DFT results

According to PBEsol on HSE06 geometries, a Mo<sub>Si</sub> center in diamond cubic Si (Fd-3m) (charge -1, spin 1/2, about D2d symmetry, nucleus: Si with 4 Si at 2.35 to 2.36 Å, 7.71 Å from the atom with the most spin, mean of 4 alike) (remark: the isotropic part lacks core polarization) has a Fermi-contact hyperfine coupling a for silicon-29 of -2.96 MHz and a ²⁹Si anisotropic HFCC A<sub>aniso</sub> (A∥ = A<sub>iso</sub> + 2A_aniso) of -0.19 MHz.
According to r2SCAN on HSE06 geometries, a C<sub>i</sub> center in beta-Si<sub>3</sub>N<sub>4</sub> (charge +1, spin 1/2, about C1 symmetry, nucleus: Si with 4 N at 1.70 to 1.74 Å, 2.42 Å from the atom with the most spin) (remark: the isotropic part lacks core polarization) has a Fermi-contact hyperfine coupling a for silicon-29 of -65.5 MHz and a ²⁹Si anisotropic HFCC A<sub>aniso</sub> (A∥ = A<sub>iso</sub> + 2A_aniso) of -3.62 MHz.